Computed values

At the GGA-PBE level, neutral lithium at an interstitial site in stishovite (silicon(IV) oxide) (24-atom simulation cell, Si-rich chemical potentials) (remark: doubtful: it includes the strain energy of another functional's geometry) shows a formation enthalpy of 4.97 eV.